First-principles data

1. tetragonal GeSi2O6 (P42/mnm, tetragonal): hybrid DFT (HSE06) theoretical least direct gap 5.95 eV